Simulation summary

formula	system	theory	remark	theoretical gap of the thin slab with its surface states (before the step) [eV]	highest occupied level of the slab (before the step, relative to vacuum) [eV]	lowest unoccupied level of the slab (before the step, relative to vacuum) [eV]	theoretical gap of the thin slab with its surface states (at the transition state) [eV]	theoretical gap of the thin slab with its surface states (after the step, with any gaseous product gone) [eV]	highest occupied level of the slab (after the step, with any gaseous product gone, relative to vacuum) [eV]
Si(110) with a single hydrogen atom chemisorbed on each first-layer silicon atom	etch step (*Si)(*SiH)2Si• + CH2F2(g) → (*Si)(*SiH)2SiF + CH2F(g) (the dangling bond taking F from CH2F2), 1.25 nm² surface cell	HSE06-D3(BJ)//r2SCAN+rVV10	its k-points omit Γ, so the gap may be too wide	1.57	-5.28	-3.71	1.11	2.51	-5.69